Task: estimate the r2SCAN with HSE06 band edges result for interstitial Zn in InAlP2 in P-4m2 (remark: a lower state may be missing).
Answer: transition level above valence band (+2/+1) 1.54 eV, transition level below conduction band (+2/+1) 0.73 eV, transition level above valence band (+1/0) 1.83 eV and transition level below conduction band (+1/0) 0.44 eV

Task: estimate the r2SCAN with HSE06 band edges result for Mo$_\text{i}$ in Si$_2$CN$_4$ (silicon carbodiimide nitride) in Aea2, #41 (remark: a lower state may be missing; less sure for a partly filled d or f shell; a charge may not be stable; an unsure finite-size correction; the carriers may be the host's own; the host's gap may be too narrow).
Answer: transition level above valence band (-3/-4) 5.52 eV and transition level below conduction band (-3/-4) 0.26 eV

Task: estimate the HSE06 on r2SCAN geometries result for a single interstitial Bi atom in a-La$_2$O$_3$ (ensemble mean over amorphous models, lowest-energy site in each) (remark: not checked against measurements; a learned potential made the glass; this method may prefer other sites).
Answer: transition level above valence band (+3/+1) 2.32 eV and transition level above valence band (+1/-1) 2.89 eV

Task: estimate the r2SCAN result for the Mg$_\text{Ga}$–As$_\text{N}$ complex in GaN (gallium mononitride) (energetically preferred configuration in each charge state) (remark: the pair may not be bound; not checked against measurements).
Answer: transition level above valence band (0/-1) 0.86 eV, pressure coefficient of the transition level's height above the valence band (0/-1) 3 meV/GPa and pressure coefficient of the transition level's depth below the conduction band (0/-1) 32 meV/GPa

Task: estimate the HISS result for As$_\text{O}$ in monoclinic zirconium(IV) oxide in P2$_1$/c, #14 (O site, CN = 3 (Zr), d$_{avg}$ = 2.09 Å, M = 0 μB (q = +7), 1 μB (q = +6)) (remark: it has rearranged away from the named sites; one charge is never the lowest (negative U); an unsure charge correction; this method missed its lab check).
Answer: transition level above valence band (+7/+6) 3.08 eV and transition level below conduction band (+7/+6) 3.06 eV

Task: estimate the DD-RSH-CAM result for Rh$_\text{Zr}$ in ordered Hf$_{0.5}$Zr$_{0.5}$O$_2$ in P$\bar{1}$, #2 (atomically ordered alloy) (remark: less sure for a partly filled d or f shell).
Answer: transition level above valence band (+1/0) 1.62 eV, transition level below conduction band (+1/0) 4.91 eV, transition level above valence band (0/-1) 2.26 eV, transition level below conduction band (0/-1) 4.26 eV, transition level above valence band (-1/-2) 4.55 eV and transition level below conduction band (-1/-2) 1.98 eV

Q: What does HSE06 give for the Va$_\text{O}$–F$_\text{O}$ complex in α-aluminum(III) oxide (total magnetic moment 1 μB for q = +2 and 0 μB for q = +1) (remark: the pair isn't bound at some charges)?
A: The transition level above valence band (+2/+1) is 3.62 eV and the transition level below conduction band (+2/+1) is 4.50 eV.

Q: What does DD-r2SCAN give for Sb on Zn's site in ZnTe in F-43m (in its lowest form at each charge) (remark: not checked against measurements)?
A: The transition level above valence band (+1/0) is 1.40 eV, the pressure coefficient of the transition level's height above the valence band (+1/0) is -33 meV/GPa and the pressure coefficient of the transition level's depth below the conduction band (+1/0) is 138 meV/GPa.

Q: What does DD-r2SCAN give for B on Si's site next to Si on Hf's site in HfSiO4 in I41/amd (in its lowest form at each charge) (remark: the pair may not be bound; its two charges lie on unlike sites or axes; not checked against measurements)?
A: The transition level above valence band (-2/-3) is 7.34 eV, the pressure coefficient of the transition level's height above the valence band (-2/-3) is 53 meV/GPa and the pressure coefficient of the transition level's depth below the conduction band (-2/-3) is -29 meV/GPa.

Task: estimate the DD-RSH-CAM result for Ta$_\text{i}$ in ordered Ga$_{0.5}$Al$_{0.5}$Sb in P$\bar{4}$m2, #115 (atomically ordered alloy) (remark: a lower state may be missing; spin-orbit coupling matters here, and is left out; less sure for a partly filled d or f shell; this method missed its lab check).
Answer: transition level above valence band (+2/+1) 0.50 eV, transition level below conduction band (+2/+1) 0.66 eV, transition level above valence band (+1/0) 0.84 eV and transition level below conduction band (+1/0) 0.33 eV

Q: What does r2SCAN with HSE06 band edges give for Re$_\text{Li}$ in ferroelectric lithium metaniobate (remark: spin-orbit coupling matters here, and is left out; less sure for a partly filled d or f shell; an unsure finite-size correction; the host's gap is unsure)?
A: The transition level above valence band (+6/+5) is 2.04 eV and the transition level below conduction band (+6/+5) is 2.99 eV.

Task: estimate the HISS result for the C$_\text{Si}$–Al$_\text{Si}$ complex in β-trisilicon tetranitride (total magnetic moment 0 μB for q = -1 and 1 μB for q = -2) (remark: the pair isn't bound at some charges; this method missed its lab check).
Answer: transition level above valence band (-1/-2) 4.96 eV and transition level below conduction band (-1/-2) 1.66 eV

Q: What does HSE06 give for S on O's site next to interstitial Cu in monoclinic HfO2 in P21/c (in its lowest form at each charge) (remark: not checked against measurements)?
A: The transition level above valence band (+1/-1) is 4.73 eV, the pressure coefficient of the transition level's height above the valence band (+1/-1) is 36 meV/GPa and the pressure coefficient of the transition level's depth below the conduction band (+1/-1) is -36 meV/GPa.

Q: What does HSE06 give for I on Se's site in 2H-MoSe2 in P63/mmc (remark: not converged with the cell's size; a charge may not be stable; this method missed its lab check)?
A: The transition level above valence band (0/-1) is 1.36 eV and the transition level below conduction band (0/-1) is 0.05 eV.

Task: estimate the DD-RSH-CAM result for N$_\text{O}$ in WO$_3$ (tungstia) in P2$_1$/c, #14 (site 4e (2 × W, mean bond length 1.97 Å)) (remark: this method missed its lab check).
Answer: transition level above valence band (+5/-1) 2.51 eV and transition level below conduction band (+5/-1) 1.35 eV

Task: estimate the HISS result for Mn$_\text{B}$ in c-boron nitride (net spin moment: 1 μB for charge +1, 2 μB for charge 0, metastable defect configuration for charge 0) (remark: a lower electronic state was found; this method missed its lab check).
Answer: transition level above valence band (+1/0) 2.43 eV and transition level below conduction band (+1/0) 4.22 eV